* tetragonal inverse spinel magnesium orthostannate: DD-r2SCANH with spin-orbit coupling excess of the least direct gap over the band gap by DD-r2SCANH 0.09 eV
* Mg$_6$Zn$_2$TeSe$_2$S$_5$ in P$\bar{4}$m2: DD-r2SCANH with spin-orbit coupling excess of the least direct gap over the band gap by DD-r2SCANH 0.00 eV
* Na4TeO5 in P-1: DD-r2SCANH with spin-orbit coupling excess of the least direct gap over the band gap by DD-r2SCANH 0.14 eV
* low quartz (silica): DD-r2SCANH excess of the least direct gap over the band gap by DD-r2SCANH 0.31 eV
* boron carbide (B$_4$C) in C2: DD-r2SCANH excess of the least direct gap over the band gap by DD-r2SCANH 0.12 eV
* Li$_4$TeO$_5$ in I4/m: DD-r2SCANH with spin-orbit coupling excess of the least direct gap over the band gap by DD-r2SCANH 0.32 eV